Computed values

Q: What does r2SCAN ΔSCF give for an In atom (neighbours O at 2.06, 2.09, 2.13, 2.15 and 2.25 Å; nearest metal Ga at 3.01 Å) in amorphous phase of InGaZnO4 (270 K/ps quench) (melt-quench model no. 5, without defects) (remark: not checked against measurements; a learned potential made the glass)?
A: The In 3d BE shift vs. mean In BE of the defect-free film is 0.07 eV.